DFT results

With DFT (LDA), we obtain for Sc2SnSe (R-3m) a calculated band gap of 0.0 eV.